With DFT-PBEsol, we obtain for Bi1 Li1 O3 (R-3, #148) a formation energy from the elements of -1.24 eV/atom.
Calculations on Al3 Ba3 Ge2 Si1 (R32, #155) with revPBE+D3(BJ) (remark: doubtful: it includes the strain energy of another functional's geometry) yield a ΔE_mix vs. P-6m2 BaAlGe and P-6m2 BaAlSi of -0.469 meV atom⁻¹.
With DFT-PBE, we obtain for O replacing P (OP) in Nb1 P1 (P6_3/mmc, #194) (25% O) a near-Fermi-level density of states (DOS, window half-width ≈ 0.4 eV) of 0.407 states/eV per atom.
With MACE-MPA-0 (machine-learned potential), we obtain for Al2 As1 Ga2 N1 P2 (Cm, #8) a formation energy from the elements of -0.50 eV/atom.
Calculations on Ge replacing Sb (GeSb) (site 2 of 2) in In3 P1 Sb2 (P3m1, #156) (12.5% Ge) with DFT-PBEsol yield a near-Fermi-level density of states (DOS, window half-width ≈ 0.4 eV) of 0.144 states/eV per atom.
Calculations on an ultrathin sheet of Sb2 Se3 (Pnma, #62) (1 layer) with PBE+D3(BJ) (remark: doubtful) yield an orientationally averaged effective hole mass (harmonic average) of 0.540 m0.
With DFT (LDA), we obtain for an ultrathin sheet of S2 Ta1 (R-3m, #166) (5 layers) a near-Fermi-level density of states (DOS, window half-width ≈ 0.2 eV) of 0.488 states/eV per atom.
With DFT-PBEsol, we obtain for the neutral Zr self-interstitial (Zr_i) in Hf1 O4 Zr1 (I4_1/a, #88) (24-atom cell, from the pure elements) a formation energy of 2.91 eV.